DFT results

BaPtSb2 [No. 10] by PBEsol → lowest optical phonon at the zone centre (negative if imaginary) 72.35 cm⁻¹, electron-phonon coupling constant λ 0.226, electrons' mean free path at 300 K 17.07 nm
Pt2ZrS3Se3 [P3m1], at 2 GPa by optPBE-vdW → density of states within about 0.2 eV of the Fermi level 0.111 states/eV per atom
Ba2YPdO6 [No. 225] by vdW-DF3-opt1 → volume 14 Å³/atom
BeMg3Se2Te2 [Pmm2] by r2SCAN → calculated smallest direct gap 2.633 eV
TaMo5 [No. 65] by r2SCAN (remark: without LO-TO splitting) → top optical phonon 276 cm-1
TiZrPtS6 [No. 156] by rVV10 → shear modulus (Hill average) 27.52 GPa, Young's modulus (Hill average) 68.32 GPa, elastic constant C11 144.2 GPa, elastic constant C12 38.05 GPa, elastic constant C13 16.61 GPa
HfHgSe2 [R-3m], on the lattice of HfHgS2 by SCAN → calculated smallest direct gap 0.435 eV
MgYAg2 [No. 225] by PBEsol → phonon-limited resistivity at 300 K 24 μΩ cm